Relaxed structures from a DFT study of interstitial He at the Si core of the basal 90° Shockley partial in SiC (P63mc)

They can include metastable forms and reference structures, such as a clean host or a free molecule. Learned potentials proposed many of the starting structures, and made any amorphous part.

The defect in the dipole's cell (C448HeSi448, charge +2), relaxed in r2SCAN:
897
Lattice="19.5304 -20.1947 -1.4829 17.7455 20.1947 1.5496 0 0 12.3107" pbc="T T T"
C 7.01 -2.98 -0.083
Si 5.333 -2.254 -0.101
C 19.11 -17.964 -0.026
Si 20.915 -17.34 -0.029
C 15.702 -15.394 -0.005
C 20.989 -15.449 -0.007
Si 17.483 -14.78 -0.002
Si 22.784 -14.826 -0.002
C 17.504 -12.897 0.017
C 22.816 -12.923 0.023
Si 15.74 -12.265 0.017
Si 21.046 -12.284 0.022
Si 26.39 -12.32 0.045
C 10.429 -10.416 0.024
C 15.736 -10.392 0.034
C 21.051 -10.391 0.039
Si 13.962 -9.772 0.034
Si 19.272 -9.757 0.04
Si 24.615 -9.756 0.047
C 8.646 -7.952 0.005
Si 10.418 -7.354 0.037
C 31.793 -5.293 0.048
Si 6.933 -4.853 -0.032
Si 28.151 -4.614 0.025
C 33.72 -2.803 0.014
C 28.109 -2.66 -0.02
Si 31.955 -2.175 0.017
C 26.397 -10.401 0.05
C 13.939 -7.898 0.051
C 19.247 -7.863 0.058
C 24.607 -7.84 0.06
C 29.967 -7.826 0.053
Si 15.694 -7.255 0.059
Si 21.017 -7.233 0.062
Si 26.387 -7.196 0.061
C 10.41 -5.507 0.061
C 15.642 -5.373 0.082
C 20.963 -5.341 0.08
C 26.363 -5.276 0.069
Si 12.136 -4.816 0.083
Si 17.388 -4.726 0.085
Si 22.729 -4.701 0.084
C 12.082 -2.933 0.13
C 17.276 -2.834 0.106
C 22.617 -2.803 0.107
Si 15.479 -2.217 0.119
Si 20.786 -2.19 0.106
Si 26.181 -2.118 0.08
C 15.257 -0.333 0.146
C 20.581 -0.305 0.124
Si 18.769 0.323 0.12
Si 24.013 0.365 0.145
Si 10.319 -2.407 0.156
He 30.176 -1.039 0.17
C 25.791 -0.252 0.187
Si 13.428 0.279 0.195
C 9.897 -0.574 0.452
C 8.309 -0.559 1.102
C 4.434 -2.876 1.45
Si 7.889 -2.392 1.442
C 2.931 -0.318 1.417
Si 4.764 0.292 1.368
C 4.941 2.183 1.432
Si 6.783 2.766 1.439
Si 18.273 -17.316 1.519
C 23.66 -15.472 1.533
C 18.337 -15.432 1.534
Si 14.846 -14.756 1.542
Si 20.123 -14.805 1.537
Si 7.765 -7.349 1.538
C 7.777 -5.495 1.521
Si 2.713 -2.214 1.455
Si 34.667 -2.187 1.542
C 34.883 -0.283 1.508
C 28.574 -0.191 1.461
Si 36.704 0.341 1.512
Si 31.741 0.551 1.497
C 31.614 2.35 1.522
Si 33.421 2.942 1.526
Si 28.18 3.012 1.516
C 6.823 4.674 1.495
C 28.188 4.852 1.549
Si 29.951 5.459 1.544
Si 10.428 10.433 1.544
C 15.797 12.313 1.535
C 21.098 12.282 1.535
Si 17.583 12.931 1.531
Si 22.87 12.886 1.535
Si 12.233 12.98 1.539
C 17.639 14.827 1.512
C 22.906 14.763 1.512
Si 14.09 15.483 1.515
Si 19.434 15.451 1.504
C 19.549 17.35 1.475
Si 17.81 17.995 1.478
C 14.859 -12.885 1.555
C 20.154 -12.91 1.557
C 25.489 -12.948 1.577
Si 13.093 -12.262 1.555
Si 18.389 -12.274 1.56
Si 23.714 -12.299 1.568
C 13.087 -10.402 1.569
C 18.388 -10.39 1.576
C 23.723 -10.394 1.582
Si 11.312 -9.802 1.566
Si 16.614 -9.759 1.577
Si 21.941 -9.757 1.582
Si 27.288 -9.757 1.593
C 11.3 -7.944 1.577
C 16.586 -7.873 1.595
C 21.922 -7.854 1.598
C 27.288 -7.828 1.598
Si 13.051 -7.294 1.592
Si 18.349 -7.241 1.6
Si 23.699 -7.219 1.602
Si 29.07 -7.185 1.591
C 13.017 -5.422 1.618
C 18.291 -5.355 1.62
C 23.657 -5.317 1.618
C 29.067 -5.244 1.582
Si 9.54 -4.916 1.601
Si 14.749 -4.75 1.626
Si 20.048 -4.716 1.623
Si 25.434 -4.666 1.621
Si 30.88 -4.639 1.581
C 19.932 -2.823 1.642
C 30.898 -2.685 1.569
Si 18.122 -2.202 1.646
Si 28.944 -2.108 1.57
C 10.513 2.085 1.647
C 15.941 2.202 1.645
C 21.258 2.226 1.633
C 26.484 2.308 1.603
Si 12.306 2.769 1.645
Si 17.703 2.838 1.632
Si 22.991 2.876 1.627
C 12.239 4.672 1.602
C 17.617 4.726 1.605
C 22.928 4.756 1.6
Si 8.63 5.284 1.561
Si 14.022 5.331 1.6
Si 19.38 5.365 1.599
Si 24.667 5.426 1.589
C 8.637 7.217 1.555
C 13.993 7.24 1.577
C 19.341 7.257 1.578
C 24.647 7.294 1.575
C 29.956 7.32 1.563
Si 12.205 7.862 1.569
Si 17.559 7.88 1.575
Si 22.869 7.893 1.575
Si 28.18 7.926 1.565
C 12.205 9.779 1.552
C 17.55 9.772 1.557
C 22.857 9.763 1.56
Si 15.775 10.408 1.552
Si 21.088 10.396 1.555
Si 26.396 10.382 1.564
C 9.556 -3.087 1.666
C 14.65 -2.858 1.656
C 25.348 -2.755 1.651
Si 12.866 -2.259 1.678
Si 23.48 -2.168 1.651
C 17.923 -0.317 1.66
C 23.241 -0.285 1.695
Si 16.107 0.31 1.676
Si 21.423 0.336 1.667
Si 26.646 0.437 1.674
C 12.578 -0.377 1.76
Si 10.706 0.186 1.891
Si 7.495 0.206 2.748
C 5.619 -0.361 2.879
Si 6.933 -4.853 3.046
C 7.009 -2.98 2.994
Si 5.333 -2.254 2.976
C 32.24 -0.251 3.032
Si 2.082 0.323 2.966
Si 29.11 0.609 2.981
C 7.688 2.104 2.969
C 2.245 2.214 2.988
Si 4.064 2.826 2.98
Si 5.935 5.33 3.035
C 20.286 14.807 3.048
Si 22.069 15.421 3.043
Si 16.776 15.464 3.047
C 16.887 17.368 3.024
C 19.111 -17.966 3.054
Si 20.915 -17.341 3.05
C 15.697 -15.415 3.074
C 20.989 -15.45 3.072
Si 17.475 -14.789 3.078
Si 22.784 -14.827 3.077
C 17.502 -12.902 3.094
C 22.816 -12.923 3.101
Si 15.741 -12.265 3.098
Si 21.046 -12.285 3.101
Si 26.39 -12.32 3.123
C 10.428 -10.414 3.101
C 15.736 -10.392 3.112
C 21.051 -10.391 3.118
C 26.397 -10.402 3.129
Si 13.963 -9.772 3.112
Si 19.272 -9.757 3.119
Si 24.615 -9.757 3.125
C 8.646 -7.952 3.082
C 13.939 -7.898 3.129
C 19.247 -7.863 3.136
C 24.607 -7.841 3.138
C 29.968 -7.828 3.13
Si 10.418 -7.354 3.115
Si 15.694 -7.255 3.137
Si 21.018 -7.233 3.14
Si 26.387 -7.199 3.141
C 10.41 -5.507 3.139
C 31.797 -5.304 3.107
Si 28.156 -4.631 3.139
C 33.712 -2.799 3.078
C 28.114 -2.686 3.149
Si 31.934 -2.162 3.073
Si 34.102 0.378 3.053
C 34.221 2.259 3.064
C 29.025 2.398 3.069
Si 9.548 2.691 3.139
Si 25.599 2.942 3.147
Si 30.8 2.987 3.093
C 9.53 4.625 3.118
C 14.938 4.711 3.144
C 20.28 4.736 3.141
C 25.563 4.806 3.117
C 30.817 4.832 3.087
Si 11.323 5.295 3.132
Si 16.71 5.354 3.139
Si 22.032 5.38 3.134
Si 27.304 5.467 3.092
C 11.312 7.22 3.11
C 16.672 7.253 3.117
C 21.998 7.264 3.116
C 27.299 7.322 3.101
Si 9.532 7.861 3.095
Si 14.885 7.872 3.113
Si 20.22 7.883 3.114
Si 25.521 7.913 3.108
C 9.535 9.786 3.083
C 14.881 9.775 3.094
C 20.208 9.766 3.096
C 25.512 9.771 3.104
Si 13.103 10.416 3.088
Si 18.438 10.403 3.092
Si 23.737 10.385 3.097
C 13.122 12.334 3.074
C 18.456 12.3 3.072
C 23.738 12.257 3.079
Si 14.917 12.944 3.071
Si 20.234 12.917 3.07
C 14.968 14.847 3.054
C 15.641 -5.373 3.16
C 20.963 -5.342 3.158
C 26.365 -5.28 3.155
Si 12.136 -4.817 3.161
Si 17.388 -4.727 3.163
Si 22.73 -4.701 3.162
C 12.082 -2.933 3.208
C 17.275 -2.835 3.184
C 22.618 -2.805 3.185
Si 10.319 -2.407 3.233
Si 15.479 -2.218 3.196
Si 20.788 -2.192 3.183
Si 26.227 -2.117 3.205
C 15.256 -0.333 3.224
C 20.586 -0.307 3.199
Si 18.772 0.323 3.195
Si 24.102 0.376 3.223
C 13.248 2.171 3.196
C 18.611 2.214 3.173
C 23.894 2.255 3.165
Si 15.021 2.818 3.178
Si 20.36 2.851 3.166
C 26.008 -0.219 3.287
Si 13.428 0.279 3.272
C 9.896 -0.574 3.53
C 8.309 -0.559 4.18
Si 4.763 0.292 4.446
C 4.434 -2.876 4.528
Si 7.889 -2.392 4.52
Si 2.713 -2.215 4.533
C 2.931 -0.318 4.496
C 29.709 -0.226 4.461
C 4.941 2.183 4.51
Si 6.783 2.766 4.517
C 18.008 19.894 4.533
Si 18.26 -17.325 4.598
C 23.66 -15.473 4.611
C 18.334 -15.438 4.612
Si 14.841 -14.764 4.618
Si 20.119 -14.808 4.615
C 14.859 -12.888 4.632
C 20.153 -12.912 4.635
Si 13.094 -12.261 4.635
Si 18.387 -12.277 4.637
Si 23.714 -12.298 4.646
C 13.088 -10.401 4.647
Si 11.312 -9.802 4.644
Si 7.765 -7.349 4.615
C 7.777 -5.495 4.599
C 30.997 -2.766 4.633
Si 34.663 -2.191 4.616
Si 29.208 -2.1 4.609
C 34.883 -0.289 4.593
Si 36.702 0.34 4.592
Si 31.478 0.404 4.592
C 31.607 2.285 4.605
Si 33.386 2.902 4.615
Si 28.169 3.04 4.643
C 6.823 4.674 4.572
C 28.187 4.873 4.624
Si 8.63 5.284 4.639
Si 29.952 5.469 4.633
C 8.637 7.217 4.633
C 24.648 7.292 4.647
C 29.956 7.327 4.642
Si 12.205 7.862 4.647
Si 28.18 7.928 4.642
C 12.206 9.778 4.629
C 17.55 9.772 4.634
C 22.858 9.763 4.637
Si 10.428 10.431 4.622
Si 15.775 10.407 4.629
Si 21.089 10.395 4.632
Si 26.396 10.383 4.642
C 15.797 12.312 4.611
C 21.098 12.282 4.613
Si 17.583 12.93 4.608
Si 22.87 12.887 4.613
Si 12.234 12.974 4.607
C 17.64 14.826 4.588
C 22.906 14.763 4.59
Si 14.088 15.485 4.587
Si 19.434 15.451 4.582
C 19.55 17.35 4.552
Si 17.811 17.995 4.557
C 25.489 -12.948 4.655
C 18.388 -10.392 4.654
C 23.723 -10.393 4.661
Si 16.614 -9.759 4.655
Si 21.941 -9.757 4.66
Si 27.289 -9.757 4.671
C 11.3 -7.943 4.654
C 16.585 -7.873 4.673
C 21.923 -7.853 4.676
C 27.292 -7.827 4.677
Si 13.051 -7.294 4.67
Si 18.349 -7.241 4.678
Si 23.7 -7.218 4.68
Si 29.077 -7.191 4.673
C 13.016 -5.422 4.696
C 18.291 -5.355 4.697
C 23.658 -5.316 4.696
C 29.09 -5.256 4.667
Si 9.54 -4.917 4.679
Si 14.749 -4.75 4.703
Si 20.048 -4.716 4.7
Si 25.433 -4.66 4.701
Si 30.921 -4.677 4.655
C 9.556 -3.087 4.744
C 14.649 -2.858 4.734
C 19.931 -2.823 4.718
C 25.342 -2.751 4.731
Si 18.121 -2.202 4.722
Si 23.484 -2.167 4.726
C 17.923 -0.317 4.734
C 23.271 -0.282 4.749
Si 21.438 0.338 4.729
C 10.512 2.085 4.725
C 15.941 2.202 4.721
C 21.263 2.226 4.705
C 26.449 2.385 4.705
Si 12.306 2.769 4.723
Si 17.703 2.838 4.708
Si 22.997 2.874 4.702
C 12.239 4.672 4.68
C 17.618 4.726 4.682
C 22.93 4.755 4.673
Si 14.022 5.331 4.678
Si 19.38 5.365 4.676
Si 24.67 5.422 4.658
C 13.993 7.24 4.655
C 19.341 7.257 4.655
Si 17.559 7.88 4.653
Si 22.87 7.892 4.65
Si 12.866 -2.259 4.756
C 12.578 -0.377 4.838
Si 16.107 0.31 4.752
Si 26.667 0.548 4.93
Si 10.706 0.186 4.969
Si 7.495 0.206 5.826
Si 28.85 0.555 5.928
C 5.619 -0.361 5.957
Si 2.079 0.322 6.045
C 7.688 2.104 6.046
C 19.108 -17.968 6.132
Si 20.911 -17.343 6.128
C 20.987 -15.451 6.149
Si 6.933 -4.853 6.123
C 7.009 -2.98 6.072
Si 5.332 -2.254 6.054
C 32.265 -0.267 6.11
Si 34.058 0.355 6.137
C 2.245 2.213 6.066
C 34.216 2.243 6.145
C 29.026 2.397 6.136
Si 4.063 2.826 6.058
Si 5.935 5.33 6.113
C 13.121 12.333 6.149
C 18.455 12.3 6.15
Si 14.917 12.943 6.146
Si 20.233 12.917 6.147
C 14.968 14.846 6.127
C 20.286 14.807 6.125
Si 22.069 15.421 6.12
Si 16.775 15.463 6.123
C 16.887 17.366 6.098
C 15.694 -15.421 6.15
Si 17.47 -14.794 6.154
Si 22.782 -14.827 6.154
C 17.501 -12.905 6.172
C 22.815 -12.923 6.179
Si 15.74 -12.268 6.174
Si 21.045 -12.286 6.178
Si 26.39 -12.32 6.201
C 10.428 -10.414 6.179
C 15.736 -10.393 6.19
C 21.051 -10.392 6.195
C 26.397 -10.401 6.207
Si 13.963 -9.772 6.19
Si 19.272 -9.758 6.196
Si 24.618 -9.754 6.203
C 8.646 -7.952 6.16
C 13.939 -7.898 6.207
C 19.247 -7.863 6.214
C 24.612 -7.835 6.216
C 29.972 -7.833 6.211
Si 10.418 -7.354 6.193
Si 15.693 -7.255 6.215
Si 21.018 -7.233 6.217
Si 26.394 -7.189 6.218
C 10.41 -5.507 6.217
C 15.641 -5.373 6.237
C 20.963 -5.341 6.235
C 26.378 -5.262 6.228
C 31.809 -5.319 6.194
Si 12.136 -4.817 6.239
Si 17.388 -4.726 6.24
Si 22.729 -4.699 6.239
Si 28.173 -4.596 6.197
C 33.733 -2.812 6.162
C 28.17 -2.605 6.168
Si 31.97 -2.161 6.161
C 18.611 2.215 6.248
C 23.875 2.257 6.248
Si 9.548 2.691 6.217
Si 20.36 2.851 6.24
Si 25.57 2.973 6.238
Si 30.78 2.961 6.152
C 9.53 4.625 6.196
C 14.938 4.71 6.222
C 20.28 4.736 6.216
C 25.551 4.83 6.203
C 30.819 4.824 6.161
Si 11.323 5.295 6.209
Si 16.711 5.353 6.216
Si 22.032 5.381 6.21
Si 27.299 5.475 6.173
C 11.312 7.219 6.188
C 16.673 7.253 6.195
C 21.999 7.265 6.192
C 27.297 7.328 6.179
Si 9.532 7.86 6.172
Si 14.885 7.872 6.19
Si 20.22 7.883 6.191
Si 25.519 7.914 6.185
C 9.536 9.785 6.161
C 14.881 9.774 6.171
C 20.207 9.767 6.174
C 25.51 9.772 6.18
Si 13.103 10.415 6.165
Si 18.437 10.403 6.169
Si 23.736 10.386 6.174
C 23.738 12.258 6.157
C 12.082 -2.933 6.285
C 17.275 -2.835 6.26
C 22.616 -2.802 6.258
Si 10.319 -2.407 6.311
Si 15.478 -2.218 6.274
Si 20.788 -2.19 6.257
Si 26.22 -2.087 6.27
C 15.256 -0.333 6.3
C 20.59 -0.305 6.264
Si 13.428 0.279 6.349
Si 18.774 0.323 6.266
Si 24.058 0.369 6.317
C 13.248 2.171 6.274
Si 15.021 2.818 6.255
C 25.862 -0.224 6.409
C 9.897 -0.574 6.608
C 8.309 -0.559 7.257
C 29.625 -0.198 7.492
Si 4.762 0.292 7.524
C 4.434 -2.876 7.606
Si 7.889 -2.392 7.598
Si 2.712 -2.215 7.611
C 2.929 -0.319 7.574
Si 31.414 0.39 7.619
C 4.941 2.182 7.588
Si 6.783 2.766 7.595
C 19.549 17.349 7.629
Si 17.809 17.994 7.634
C 18.005 19.892 7.613
Si 18.254 -17.327 7.671
C 23.66 -15.473 7.689
C 18.331 -15.439 7.689
Si 14.837 -14.767 7.69
Si 20.117 -14.809 7.691
C 14.858 -12.89 7.709
C 20.152 -12.912 7.712
C 25.489 -12.948 7.732
Si 13.094 -12.263 7.71
Si 18.387 -12.278 7.713
Si 23.714 -12.298 7.723
C 13.088 -10.402 7.725
C 18.388 -10.392 7.731
C 23.724 -10.392 7.737
Si 11.312 -9.802 7.722
Si 16.613 -9.76 7.732
Si 21.941 -9.756 7.737
Si 27.29 -9.756 7.748
C 11.3 -7.944 7.732
Si 7.765 -7.35 7.693
Si 13.051 -7.294 7.747
Si 29.076 -7.184 7.746
C 7.777 -5.495 7.677
C 29.088 -5.242 7.736
Si 30.919 -4.668 7.729
C 30.993 -2.76 7.705
Si 34.67 -2.188 7.697
Si 29.204 -2.061 7.671
C 34.883 -0.291 7.674
Si 36.691 0.336 7.673
C 31.594 2.277 7.674
Si 33.37 2.891 7.684
Si 28.165 3.029 7.69
C 6.823 4.674 7.65
C 28.182 4.871 7.699
Si 8.63 5.284 7.716
Si 24.66 5.438 7.739
Si 29.95 5.462 7.703
C 8.637 7.217 7.71
C 13.994 7.24 7.732
C 19.342 7.257 7.733
C 24.644 7.303 7.727
C 29.956 7.324 7.719
Si 12.206 7.861 7.724
Si 17.559 7.879 7.73
Si 22.868 7.896 7.728
Si 28.18 7.929 7.72
C 12.207 9.777 7.707
C 17.55 9.772 7.712
C 22.855 9.766 7.715
Si 10.429 10.429 7.701
Si 15.775 10.407 7.707
Si 21.087 10.397 7.71
Si 26.395 10.382 7.72
C 15.796 12.312 7.689
C 21.097 12.283 7.69
Si 17.582 12.93 7.685
Si 22.87 12.887 7.691
Si 12.239 12.967 7.69
C 17.639 14.826 7.665
C 22.906 14.763 7.668
Si 14.097 15.479 7.668
Si 19.433 15.451 7.659
C 16.585 -7.873 7.75
C 21.924 -7.853 7.753
C 27.293 -7.825 7.753
Si 18.348 -7.241 7.755
Si 23.701 -7.216 7.757
C 13.017 -5.423 7.773
C 18.291 -5.354 7.775
C 23.659 -5.315 7.772
Si 9.54 -4.917 7.757
Si 14.749 -4.75 7.781
Si 20.047 -4.715 7.777
Si 25.435 -4.657 7.774
C 9.556 -3.087 7.821
C 14.65 -2.858 7.811
C 19.93 -2.821 7.793
C 25.343 -2.753 7.798
Si 12.866 -2.259 7.834
Si 18.121 -2.201 7.799
Si 23.475 -2.164 7.8
C 17.924 -0.316 7.809
C 23.216 -0.283 7.833
Si 16.107 0.31 7.828
Si 21.413 0.338 7.81
C 10.513 2.085 7.803
C 15.942 2.202 7.798
C 21.25 2.228 7.784
C 26.432 2.39 7.776
Si 12.307 2.769 7.8
Si 17.703 2.837 7.785
Si 22.982 2.878 7.779
C 12.24 4.672 7.758
C 17.618 4.726 7.759
C 22.924 4.759 7.752
Si 14.023 5.331 7.755
Si 19.381 5.365 7.753
C 12.578 -0.377 7.916
Si 10.706 0.186 8.046
Si 26.614 0.545 8.002
Si 7.495 0.206 8.904
C 5.62 -0.361 9.034
Si 28.81 0.553 8.982
C 7.009 -2.98 9.149
Si 5.332 -2.255 9.132
Si 2.078 0.322 9.123
C 7.688 2.104 9.124
C 2.244 2.212 9.143
Si 4.063 2.825 9.135
C 19.107 -17.967 9.207
Si 20.912 -17.342 9.203
C 20.987 -15.451 9.226
C 15.692 -15.419 9.227
Si 17.47 -14.792 9.229
Si 22.783 -14.827 9.231
C 17.5 -12.904 9.25
Si 15.74 -12.267 9.25
C 8.646 -7.952 9.238
Si 6.933 -4.853 9.201
C 33.726 -2.808 9.241
C 28.152 -2.611 9.23
Si 31.959 -2.155 9.234
C 32.223 -0.261 9.175
Si 34.031 0.356 9.198
C 34.209 2.242 9.219
C 29.01 2.396 9.205
Si 30.767 2.954 9.21
C 30.815 4.82 9.236
Si 5.935 5.33 9.19
Si 27.298 5.475 9.245
C 9.536 9.784 9.239
C 14.882 9.774 9.249
Si 13.105 10.413 9.245
Si 18.437 10.403 9.247
C 13.124 12.329 9.231
C 18.454 12.301 9.228
C 23.737 12.258 9.234
Si 14.918 12.942 9.226
Si 20.232 12.918 9.225
C 14.971 14.843 9.21
C 20.285 14.808 9.203
Si 22.069 15.421 9.198
Si 16.777 15.463 9.203
C 16.891 17.364 9.18
C 22.816 -12.923 9.256
Si 21.045 -12.285 9.254
Si 26.39 -12.32 9.278
C 10.428 -10.415 9.258
C 15.736 -10.393 9.267
C 21.051 -10.392 9.272
C 26.397 -10.401 9.283
Si 13.962 -9.773 9.267
Si 19.272 -9.757 9.273
Si 24.617 -9.754 9.28
C 13.939 -7.898 9.284
C 19.246 -7.863 9.29
C 24.61 -7.836 9.293
C 29.97 -7.83 9.285
Si 10.418 -7.354 9.27
Si 15.694 -7.255 9.292
Si 21.017 -7.233 9.294
Si 26.393 -7.191 9.294
C 10.41 -5.507 9.294
C 15.642 -5.373 9.315
C 20.961 -5.341 9.312
C 26.375 -5.266 9.303
C 31.805 -5.316 9.271
Si 12.136 -4.817 9.316
Si 17.388 -4.726 9.318
Si 22.727 -4.7 9.315
Si 28.166 -4.594 9.268
C 17.276 -2.833 9.339
C 22.609 -2.804 9.333
Si 20.782 -2.189 9.334
Si 26.202 -2.09 9.338
C 20.573 -0.305 9.347
Si 18.766 0.323 9.347
C 18.607 2.215 9.328
C 23.861 2.259 9.322
Si 9.549 2.691 9.294
Si 15.022 2.818 9.334
Si 20.356 2.852 9.321
Si 25.553 2.986 9.301
C 9.531 4.625 9.273
C 14.939 4.71 9.3
C 20.279 4.737 9.296
C 25.545 4.839 9.277
Si 11.323 5.295 9.287
Si 16.712 5.353 9.294
Si 22.031 5.382 9.29
C 11.312 7.22 9.265
C 16.673 7.252 9.272
C 21.999 7.266 9.271
C 27.296 7.329 9.256
Si 9.532 7.86 9.25
Si 14.886 7.872 9.268
Si 20.22 7.883 9.269
Si 25.518 7.915 9.265
C 20.207 9.767 9.252
C 25.51 9.772 9.26
Si 23.736 10.386 9.252
C 12.082 -2.933 9.363
Si 10.319 -2.407 9.389
Si 15.479 -2.217 9.352
C 15.258 -0.332 9.378
Si 13.429 0.279 9.427
Si 24.016 0.368 9.385
C 13.249 2.171 9.351
C 25.805 -0.232 9.467
C 9.897 -0.574 9.685
C 8.309 -0.559 10.335
C 29.579 -0.197 10.581
Si 4.764 0.292 10.601
Si 18.267 -17.318 10.746
C 4.434 -2.876 10.683
Si 7.889 -2.392 10.675
Si 2.713 -2.215 10.688
Si 29.17 -2.081 10.73
C 2.931 -0.319 10.651
C 34.867 -0.29 10.742
Si 36.691 0.339 10.746
Si 31.384 0.405 10.679
C 4.941 2.182 10.665
C 31.59 2.28 10.745
Si 6.783 2.766 10.672
Si 28.154 3.036 10.747
C 6.823 4.674 10.728
C 17.639 14.826 10.746
C 22.906 14.763 10.746
Si 14.093 15.482 10.745
Si 19.433 15.451 10.738
C 19.549 17.349 10.709
Si 17.809 17.994 10.713
C 18.004 19.892 10.692
C 23.66 -15.472 10.766
C 18.334 -15.433 10.766
Si 14.838 -14.761 10.763
Si 20.121 -14.806 10.768
C 14.858 -12.888 10.786
C 20.153 -12.91 10.79
C 25.489 -12.948 10.81
Si 13.092 -12.263 10.787
Si 18.388 -12.274 10.79
Si 23.714 -12.298 10.8
C 13.087 -10.403 10.803
C 18.388 -10.39 10.808
C 23.723 -10.393 10.814
Si 11.312 -9.802 10.799
Si 16.614 -9.759 10.81
Si 21.94 -9.757 10.814
Si 27.289 -9.756 10.826
C 11.3 -7.944 10.81
C 16.585 -7.873 10.828
C 21.922 -7.855 10.83
C 27.291 -7.826 10.831
Si 7.765 -7.35 10.771
Si 13.051 -7.294 10.825
Si 18.349 -7.241 10.832
Si 23.698 -7.22 10.834
Si 29.074 -7.184 10.821
C 7.777 -5.495 10.754
C 23.653 -5.32 10.849
C 29.084 -5.247 10.808
Si 9.54 -4.917 10.835
Si 25.427 -4.667 10.846
Si 30.913 -4.664 10.805
C 30.982 -2.752 10.785
Si 34.661 -2.19 10.772
C 26.412 2.411 10.834
Si 33.369 2.896 10.751
C 12.24 4.672 10.835
C 17.618 4.726 10.838
C 22.925 4.758 10.833
C 28.181 4.873 10.776
Si 8.63 5.284 10.794
Si 14.023 5.331 10.833
Si 19.38 5.365 10.832
Si 24.664 5.429 10.823
Si 29.949 5.462 10.775
C 8.637 7.217 10.788
C 13.994 7.24 10.81
C 19.341 7.257 10.811
C 24.646 7.297 10.809
C 29.956 7.324 10.796
Si 12.206 7.862 10.803
Si 17.559 7.879 10.808
Si 22.869 7.894 10.808
Si 28.179 7.926 10.798
C 12.207 9.779 10.786
C 17.55 9.772 10.79
C 22.857 9.764 10.793
Si 10.429 10.431 10.777
Si 15.775 10.407 10.786
Si 21.088 10.396 10.788
Si 26.395 10.382 10.798
C 15.796 12.312 10.769
C 21.098 12.283 10.768
Si 17.582 12.931 10.765
Si 22.87 12.887 10.768
Si 12.238 12.97 10.767
C 13.017 -5.422 10.851
C 18.291 -5.354 10.852
Si 14.749 -4.749 10.859
Si 20.048 -4.715 10.855
C 9.556 -3.087 10.899
C 14.65 -2.858 10.889
C 19.932 -2.821 10.875
C 25.322 -2.768 10.862
Si 12.866 -2.259 10.911
Si 18.122 -2.201 10.879
Si 23.463 -2.166 10.874
C 17.923 -0.315 10.892
C 23.197 -0.285 10.913
Si 16.107 0.31 10.908
Si 21.403 0.337 10.891
C 10.513 2.085 10.88
C 15.941 2.202 10.877
C 21.25 2.228 10.865
Si 12.307 2.769 10.878
Si 17.702 2.838 10.865
Si 22.983 2.878 10.859
C 12.579 -0.377 10.993
Si 26.54 0.561 11.006
Si 10.707 0.186 11.124
Si 7.495 0.206 11.981
Si 28.659 0.598 11.981
C 5.62 -0.361 12.112
Si 2.081 0.322 12.198
C 7.688 2.104 12.201
C 2.245 2.213 12.22
Si 4.064 2.826 12.212
C 32.204 -0.247 12.261
Si 34.075 0.376 12.273
C 34.214 2.257 12.295
C 29.014 2.391 12.274
Si 30.767 2.961 12.266
C 30.815 4.82 12.313
Si 5.935 5.33 12.268
Si 27.302 5.466 12.327
C 11.312 7.22 12.343
C 21.998 7.265 12.35
C 27.298 7.322 12.337
Si 9.532 7.861 12.328
Si 14.885 7.873 12.346
Si 20.22 7.883 12.347
Si 25.52 7.912 12.344
C 9.536 9.786 12.317
C 14.88 9.775 12.328
C 20.207 9.767 12.33
C 25.512 9.77 12.338
Si 13.103 10.417 12.324
Si 18.437 10.403 12.325
Si 23.737 10.385 12.33
C 13.12 12.337 12.312
C 18.455 12.3 12.306
C 23.738 12.257 12.312
Si 14.916 12.944 12.305
Si 20.233 12.917 12.303
C 14.967 14.846 12.29
C 20.286 14.807 12.281
Si 22.069 15.421 12.276
Si 16.774 15.464 12.281
C 16.885 17.367 12.259
C 13.248 2.171 12.429
C 18.609 2.215 12.408
C 23.873 2.255 12.404
Si 9.549 2.691 12.372
Si 15.021 2.818 12.412
Si 20.358 2.851 12.401
Si 25.575 2.96 12.386
C 9.53 4.625 12.351
C 14.938 4.71 12.378
C 20.28 4.736 12.376
C 25.554 4.819 12.368
Si 11.323 5.295 12.365
Si 16.711 5.354 12.372
Si 22.031 5.381 12.369
C 16.672 7.253 12.35
C 18.006 19.893 13.764
